With TM, we obtain for BaAu4In6 (P-6m2) (remark: doubtful) a density of states within about 0.4 eV of the Fermi level of 0.390 states/eV per atom. Calculations on Sb on the Ge site in Hf2Ge (I4/mcm) (1 in 8) with rev-vdW-DF2 yield a density of states within about 0.4 eV of the Fermi level of 0.429 states/eV per atom. Calculations on Cu substituting for Pd (next to 4 Ag and 8 Pd) in Pd6AuAg (P4/mmm) (1 in 24) with r2SCAN yield a density of states within about 0.4 eV of the Fermi level of 1.037 states/eV per atom. Calculations on Sc on the Ba site in trigonal barium silicide (25% Sc) with HISS yield a density of states within about 0.4 eV of the Fermi level of 0.206 states/eV per atom.